Simulation summary

Task: estimate the r2SCAN+rVV10 result for BiPt2La2 in P4/mbm.
Answer: density of states at the Fermi level with spin-orbit coupling 0.54 per eV per atom

Q: What does r2SCAN+U+rVV10 give for Sn2MoF8 in P-1?
A: The electron effective mass parallel to the layers is 7.9 m₀, the electron effective mass for density of states calculations is 4.2 m₀, the effective density of states in the conduction band at 300 K is 2.2e+20 cm⁻³, the energy separation to the next conduction band of the same spin is 1.92 eV, the ΔE from CBM to opposite-spin CBM is 1.05 eV and the hole eff. mass is 3.9 m₀.

Q: What does r2SCAN give for ZnPt4Sr2Sb3 in P-4m2?
A: The atomic volume is 22.4 Å³/atom.

Q: What does r2SCAN give for Ru2Ta6Ti in C2/m?
A: The calculated energy gap including spin-orbit interaction is 0.00 eV.

Task: estimate the r2SCAN+rVV10 result for BaP2 in C2/m.
Answer: electron effective mass 0.62 m₀

Q: What does r2SCAN give for NaTaF6 in Fm-3m?
A: The cohesion energy calculated with SO coupling is 5.20 eV per atom.

Task: estimate the r2SCAN result for FeMnNpU in F-43m.
Answer: unscreened Drude ħω_p 2.37 eV, lowest plasmon energy 15.13 eV, solar absorptance of an opaque sample 37 %, daylight transmission at 10 nm thickness 10 % and average interband contribution to Im(ε) in the 800–2500 nm range 51

Q: What does r2SCAN give for Ca3Pt5Zn6 in Pmmn?
A: The atomic volume is 17.9 Å³/atom.

Q: What does r2SCAN give for PdY6Si2 in P-62m?
A: The dip position in the reflection spectrum is 560 nm and the dip reflectance is 39 %.

Q: What does r2SCAN+rVV10 give for PuIn3Cs4Br12 in Im-3m?
A: The magnitude of the spin contribution to the plutonium magnetic moment in the presence of SOC is 4.63 μB and the net μ_spin (SOC) is 4.92 μB per formula unit.

Q: What does r2SCAN give for Y2CoSn4 in Amm2?
A: The product of resistivity and electron mean free path along the least favourable axis is 48.3 ×10⁻¹⁶ Ω m².

Task: estimate the r2SCAN result for V5Ge2B in I4/mcm.
Answer: number of electrons in occupied 2p states per B atom 2.6 and EF-referenced center of mass of the occupied B 2p partial DOS -3.67 eV